Calculated properties

[transition-state theory on optB88-vdW//r2SCAN+rVV10] bare (110) face of tungsten, reaction C4H12NSi* + H2 → C4H13NSi + H* at a full inhibitor layer of bis(dimethylamino)dimethylsilane (bound by SiMe2(NMe2)2 → SiC4H12N* + C2H6N*; 1.3 per nm²), 1.48 nm² cell, gas at 10 Pa (remark: r2SCAN+rVV10 missed its lab check on layers' densities and losses; the products lie above the transition state; the saddle covers only an earlier part of the step; the saddle may be that of another motion): Arrhenius activation energy of the reaction from the adsorbed state at 250 °C = 0.26 eV, lg(k/s⁻¹) for the reaction starting from the adsorbed state, 250 °C = 7.5, log10 of the reaction probability per surface collision at 250 °C = -9.6
[ωB97M-V//ωB97X-D3(BJ)] the gas-phase dissociative electron attachment e⁻ + PbF2 → PbF⁻ + F (remark: not checked against measurements): thermochemical onset at 0 K = 3.49 eV
[HSE06 on r2SCAN+rVV10 geometries] a free-standing (111) film of 3 cation layers cut from polar orthorhombic (Pca21) ZrO2, polar axis c, with 1 × (OH⁻ added on the positive face and H⁺ added on the negative face) per 46 Å² cell (remark: not checked against measurements): surface energy per unit area (mean of both faces, relative to the crystal and free H2O at 0 K) = 0.9 J/m², relative energy ΔE taking the bulk m-phase (P21/c) and isolated H2O at 0 K as zero = 499.1 meV per cation, bulk energy of the parent phase with respect to monoclinic P21/c bulk = 62.7 meV per cation, total-energy change per pair of compensating surface charges, relative to the bare film, with H2O consumed (negative if favored) = -1.568 eV
[r2SCAN on HSE06 geometries] monoclinic hafnium dioxide (No. 14), (O_i–Si_Hf) defect complex, charge +1, spin 1/2, about C1 symmetry, nucleus: Hf with 7 O at 2.05 to 2.21 Å, 2.98 Å from the atom with the most spin: atomic spin population (Voronoi partitioning) = 0.001 electrons
[harmonic transition-state theory on r2SCAN+rVV10//rev-vdW-DF2] the reaction TaI5* + Al* → TaI4* + AlI* on Al-terminated Al3Ta(110) (remark: the same calculation in rev-vdW-DF2 missed its lab check on barriers; the surface itself rearranges; close to its periodic image, so may depend on the cell's size): common logarithm of the rate constant of the back reaction in s⁻¹ per site, at 300 °C and unit coverages = 3.6
[rev-vdW-DF2] one Ga-for-Al substitution 1.1 Å deep in Al3Ti(110) with Al termination (remark: this method missed its lab check on pure metals): reaction energy of Ga-for-Al substitution by GaH3 gas, with 3/2 H2(g) and solid Al as by-products = -1.56 eV, seg. energy (ref. like site at depth 4.0 Å, negative favors this site) = 0.00 eV
[RPBE//r2SCAN+rVV10] bare GaAs(111)B-(2×2), reaction InCH3(g) → InCH3* (adsorption of a growth species), 1.66 nm² cell (remark: not checked against measurements; a bond of the slab itself opens): adsorption energy E_ads (negative if bound) = -0.83 eV
[HSE06] fluorite calcium fluoride, O_F (remark: not checked against measurements): spectral width of the emission at T = 300 K (e⁻ capture, initial q = 0) = 0.82 eV
[r2SCAN] zinc-blende ZnSe, Ti_i: QTAIM charge of the Ti atom with the defect in the +4 charge state = 1.66 e, QTAIM charge of the Ti atom with the defect in the +3 charge state = 1.52 e, QTAIM charge of the Ti atom with the defect in the +2 charge state = 1.34 e, QTAIM charge of the Ti atom with the defect in the +1 charge state = 1.09 e
[r2SCAN+rVV10] polar orthorhombic (Pca21) Hf0.5Zr0.5O2 with Ga on 12.5% of the cation sites and Ta on 12.5% of the cation sites, stress-free, one quasi-random Hf12Zr12Ga4Ta4O64 cell, uniform polarization reversal through the tetragonal structure (remark: not checked against measurements; the tetragonal structure is distorted): switching barrier E_b = 19.5 meV per formula unit, energy difference between the reversed and initial states at fixed dopant positions = -12.0 meV per formula unit, spontaneous polarization P_s (half the switched charge along c) = 35.3 μC/cm²
[PBEsol ΔSCF on r2SCAN+rVV10 geometries] bare AlN (10-10) substrate, C atom (bonded to 2 C and N) of intact adsorbed aniline, coverage 1.08 per nm² (remark: not checked against measurements; less sure, as electrons probably drifted into a level that the hole pulls down): binding-energy shift ΔE_b of the C 1s photoemission peak from that of C bound to N and 2 C in gaseous benzenamine = 0.13 eV
[transition-state theory on optB88-vdW//r2SCAN+rVV10] amorphous SiO2 with 4.1 OH per nm², reaction O-H* + Hf(NEtMe)4 → O-Hf(NEtMe)3* + HNEtMe (Hf(NEtMe)4 = tetrakis(ethylmethylamido)hafnium) at a full inhibitor layer of bis(dimethylamino)dimethylsilane (bound by SiMe2(NMe2)2 + H* → SiC4H12N* + C2H7N; 2.1 per nm²), less one molecule per cell,, 1.45 nm² cell, gas at 10 Pa (remark: not checked against measurements; one patch of a glass that a learned potential made; the reference layer relaxed to a lower form; the slab has a lower form; with estimated vibrations): log₁₀ of the net reaction rate per surface site (s⁻¹) at 150 °C, side reactions ignored = 4.1, log₁₀ of the net reaction rate per surface site (s⁻¹) at 250 °C, side reactions ignored = 4.1, log₁₀ of the net reaction rate per surface site (s⁻¹) at 350 °C, side reactions ignored = 3.9